PBEsol gives GaAlAsSb (R3m, no. 160) (+2% equibiaxial strain in (10-10), other strain components zero) (remark: without LO-TO splitting) a highest zone-center phonon frequency of 311 cm-1.